With GGA-PBEsol, we obtain for a sheet of HfNbS4 (+2.4% uniaxial strain along a shortest lattice vector) an a-axis lattice constant of 3.518 Å, a lattice constant b of 5.960 Å, a nearest-neighbor distance averaged over all atoms of 2.481 Å, a thickness t measured between outermost atomic centres of 2.987 Å, a distance from sulfur to the closest atom in its first coordination shell of 2.465 Å and a maximum distance from S to its first-shell neighbors of 2.522 Å. Calculations on NiAs-type CrSb (P6₃/mmc) with DFT-LDA yield an a-axis lattice constant of 3.896 Å, a unit-cell parameter c of 5.616 Å, a calculated density of 7.816 g/cm^3, a nearest-neighbor distance averaged over all atoms of 2.652 Å, a distance from antimony to the closest atom in its first coordination shell of 2.652 Å and a maximum distance from Sb to its first-shell neighbors of 2.652 Å. Experiment gives it a = 4.11, c = 5.44 Å (NiAs type) and a density of 7.08 g/cm³ (hexagonal). With GGA-PBEsol, we obtain for Zn₃Al₂Ge₃N₈ (Cmm2) an a-axis lattice constant of 6.367 Å, a lattice constant b of 6.371 Å, a unit-cell parameter c of 8.907 Å, a calculated density of 5.332 g/cm^3, a nearest-neighbor distance averaged over all atoms of 1.857 Å and a distance from aluminum to the closest atom in its first coordination shell of 1.794 Å. Calculations on In5PSb4 (R3m) with GGA-PBE yield an a-axis lattice constant of 4.600 Å, a unit-cell parameter c of 56.36 Å, a calculated density of 5.266 g/cm^3 and a nearest-neighbor distance averaged over all atoms of 2.781 Å.